Computed values

r²SCAN+rVV10 run on methylated amorphous SiO2 as a model for SiOCH, with 2.8 Si–CH3 nm⁻² and 1.4 OH nm⁻², reaction OH* + Hacac → acac* + H2O (Hacac = acetylacetone (enol)), A = 1.45 nm² per cell (remark: one patch of a glass that a learned potential made; the slab may have a lower form) finished: dTS(H–O) of the bond formed in the reaction = 1.00 Å, dTS(Si–O) of the bond formed in the reaction = 1.67 Å, dTS(O–H) of the bond cleaved in the reaction = 1.61 Å, dTS(Si–O) of the bond cleaved in the reaction = 2.32 Å, lower bound on the imaginary frequency of the transition state = 111 cm^-1, zero-point vibrational energy (ZPVE) correction to the transition-state energy vs separated reactants = 0.06 eV